* Sc6C2O3N (space group C2/m): r2SCAN Sc 3d PDOS at E_F (states/eV/Sc atom) 0.25, C 2p PDOS at E_F (states/eV/C atom) 0.043, O 2p PDOS at E_F (states/eV/O atom) 0.027, N 2p PDOS at E_F (states/eV/N atom) 0.027
* Ru2MnGe (space group #225): r2SCAN Ru 4d PDOS at E_F (states/eV/Ru atom) 0.70, Mn 3d PDOS at E_F (states/eV/Mn atom) 0.53, Ge 4s PDOS at E_F (states/eV/Ge atom) 0.015, Ge 4p PDOS at E_F (states/eV/Ge atom) 0.076
* Ba4MnAs4 (space group #137): r²SCAN+rVV10 Ba 5d PDOS at E_F (states/eV/Ba atom) 0.18, Mn 3d PDOS at E_F (states/eV/Mn atom) 0.35, As 4s PDOS at E_F (states/eV/As atom) 0.012, As 4p PDOS at E_F (states/eV/As atom) 0.48
* Sc2AgAu4Al (space group R-3m): r2SCAN Sc 3d PDOS at E_F (states/eV/Sc atom) 0.91, Ag 4d PDOS at E_F (states/eV/Ag atom) 0.056, Au 5d PDOS at E_F (states/eV/Au atom) 0.081, Al 3p PDOS at E_F (states/eV/Al atom) 0.43
* La4Cu2Sn5 (space group C2/m): r2SCAN La 5d PDOS at E_F (states/eV/La atom) 0.54, La 4f PDOS at E_F (states/eV/La atom) 0.061, Cu 3d PDOS at E_F (states/eV/Cu atom) 0.068, Sn 5s PDOS at E_F (states/eV/Sn atom) 0.029, Sn 5p PDOS at E_F (states/eV/Sn atom) 0.20
* Y4Ag2InAl (space group R-3m): r2SCAN Y 4d PDOS at E_F (states/eV/Y atom) 0.97, Ag 4d PDOS at E_F (states/eV/Ag atom) 0.072, In 5s PDOS at E_F (states/eV/In atom) 0.005, In 5p PDOS at E_F (states/eV/In atom) 0.15, Al 3p PDOS at E_F (states/eV/Al atom) 0.13
* MgNiZn4 (space group #51): r2SCAN Ni 3d PDOS at E_F (states/eV/Ni atom) 0.55, Zn 3d PDOS at E_F (states/eV/Zn atom) 0.007
* Y5Ru4Rh (space group #123): r2SCAN Y 4d PDOS at E_F (states/eV/Y atom) 0.35, Ru 4d PDOS at E_F (states/eV/Ru atom) 0.49, Rh 4d PDOS at E_F (states/eV/Rh atom) 0.33
* Rh2SnSi (space group P21/c): r2SCAN Rh 4d PDOS at E_F (states/eV/Rh atom) 0.39, Sn 5s PDOS at E_F (states/eV/Sn atom) 0.048, Sn 5p PDOS at E_F (states/eV/Sn atom) 0.33, Si 3p PDOS at E_F (states/eV/Si atom) 0.28
* ScMn11B (space group #1): r2SCAN Sc 3d PDOS at E_F (states/eV/Sc atom) 0.74, Mn 3d PDOS at E_F (states/eV/Mn atom) 0.45, B 2p PDOS at E_F (states/eV/B atom) 0.21
* CdBiSb (space group #156): r²SCAN+rVV10 Cd 4d PDOS at E_F (states/eV/Cd atom) 0.007, Bi 6s PDOS at E_F (states/eV/Bi atom) 0.032, Bi 6p PDOS at E_F (states/eV/Bi atom) 0.46, Sb 5s PDOS at E_F (states/eV/Sb atom) 0.043, Sb 5p PDOS at E_F (states/eV/Sb atom) 0.47
* Y2Mg3Ag4 (space group #164): r2SCAN Y 4d PDOS at E_F (states/eV/Y atom) 1.47, Ag 4d PDOS at E_F (states/eV/Ag atom) 0.058
* Mg14MnCu (space group #187): r2SCAN Mn 3d PDOS at E_F (states/eV/Mn atom) 0.81, Cu 3d PDOS at E_F (states/eV/Cu atom) 0.055
* Y2GaSi (space group #11): r2SCAN Y 4d PDOS at E_F (states/eV/Y atom) 0.55, Ga 4s PDOS at E_F (states/eV/Ga atom) 0.008, Ga 4p PDOS at E_F (states/eV/Ga atom) 0.17, Si 3p PDOS at E_F (states/eV/Si atom) 0.12
* YPd4Al3 (space group #166): r2SCAN Y 4d PDOS at E_F (states/eV/Y atom) 0.66, Pd 4d PDOS at E_F (states/eV/Pd atom) 0.14, Al 3p PDOS at E_F (states/eV/Al atom) 0.29
* HfMnRh2 (space group Fm-3m): r2SCAN Hf 5d PDOS at E_F (states/eV/Hf atom) 0.33, Mn 3d PDOS at E_F (states/eV/Mn atom) 0.091, Rh 4d PDOS at E_F (states/eV/Rh atom) 0.20
* Os2MnAl (space group #225): r2SCAN Os 5d PDOS at E_F (states/eV/Os atom) 0.47, Mn 3d PDOS at E_F (states/eV/Mn atom) 0.41, Al 3p PDOS at E_F (states/eV/Al atom) 0.039
* Hf2PdPt3 (space group #26): r2SCAN Hf 5d PDOS at E_F (states/eV/Hf atom) 0.39, Pd 4d PDOS at E_F (states/eV/Pd atom) 0.16, Pt 5d PDOS at E_F (states/eV/Pt atom) 0.12
* Y2Zn3Ga2 (space group #12): r2SCAN Y 4d PDOS at E_F (states/eV/Y atom) 0.72, Zn 3d PDOS at E_F (states/eV/Zn atom) 0.011, Ga 4s PDOS at E_F (states/eV/Ga atom) 0.015, Ga 4p PDOS at E_F (states/eV/Ga atom) 0.31
* Ca2AuZn4Si3 (space group #115): r2SCAN Ca 3d PDOS at E_F (states/eV/Ca atom) 0.24, Au 5d PDOS at E_F (states/eV/Au atom) 0.070, Zn 3d PDOS at E_F (states/eV/Zn atom) 0.011, Si 3p PDOS at E_F (states/eV/Si atom) 0.30
* Fe4Pd15Te (space group #123): r2SCAN Fe 3d PDOS at E_F (states/eV/Fe atom) 0.53, Pd 4d PDOS at E_F (states/eV/Pd atom) 0.51, Te 5s PDOS at E_F (states/eV/Te atom) 0.034, Te 5p PDOS at E_F (states/eV/Te atom) 0.96
* CaIn (space group #139): r2SCAN Ca 3d PDOS at E_F (states/eV/Ca atom) 0.28, In 5s PDOS at E_F (states/eV/In atom) 0.043, In 5p PDOS at E_F (states/eV/In atom) 0.43
* YTa6C3S6 (space group #12): r2SCAN Y 4d PDOS at E_F (states/eV/Y atom) 0.25, Ta 5d PDOS at E_F (states/eV/Ta atom) 0.44, C 2p PDOS at E_F (states/eV/C atom) 0.050, S 3p PDOS at E_F (states/eV/S atom) 0.090
* Mn6SiB2 (space group #71): r2SCAN Mn 3d PDOS at E_F (states/eV/Mn atom) 0.55, Si 3p PDOS at E_F (states/eV/Si atom) 0.20, B 2p PDOS at E_F (states/eV/B atom) 0.077
* Mo2Co3Ga (space group #194): r2SCAN Mo 4d PDOS at E_F (states/eV/Mo atom) 0.88, Co 3d PDOS at E_F (states/eV/Co atom) 0.91, Ga 4s PDOS at E_F (states/eV/Ga atom) 0.013, Ga 4p PDOS at E_F (states/eV/Ga atom) 0.15
* Co7Ni2 (space group #162): r2SCAN Co 3d PDOS at E_F (states/eV/Co atom) 0.78, Ni 3d PDOS at E_F (states/eV/Ni atom) 0.84
* Nb12NiIn3 (space group #47): r2SCAN Nb 4d PDOS at E_F (states/eV/Nb atom) 1.21, Ni 3d PDOS at E_F (states/eV/Ni atom) 0.82, In 5s PDOS at E_F (states/eV/In atom) 0.033, In 5p PDOS at E_F (states/eV/In atom) 0.29
* Mg2NiP (space group #38): r2SCAN Ni 3d PDOS at E_F (states/eV/Ni atom) 0.54, P 3p PDOS at E_F (states/eV/P atom) 0.53
* CaCoB4 (space group Pbam): r2SCAN Ca 3d PDOS at E_F (states/eV/Ca atom) 0.048, Co 3d PDOS at E_F (states/eV/Co atom) 0.42, B 2p PDOS at E_F (states/eV/B atom) 0.073
* CaNi4Si6 (space group #121): r2SCAN Ca 3d PDOS at E_F (states/eV/Ca atom) 0.25, Ni 3d PDOS at E_F (states/eV/Ni atom) 0.28, Si 3p PDOS at E_F (states/eV/Si atom) 0.26
* Au7Sn3 (space group #12): r2SCAN Au 5d PDOS at E_F (states/eV/Au atom) 0.10, Sn 5s PDOS at E_F (states/eV/Sn atom) 0.094, Sn 5p PDOS at E_F (states/eV/Sn atom) 0.47
* Pd2P (space group #62): r2SCAN Pd 4d PDOS at E_F (states/eV/Pd atom) 0.34, P 3p PDOS at E_F (states/eV/P atom) 0.48